Calculated properties

When SnP2S6 (R3) is calculated with r²SCAN+rVV10, the density is 3.04 g/cc, the energy relative to competing phases is -48 meV atom⁻¹ and the atomization energy per atom is 3.60 eV per atom.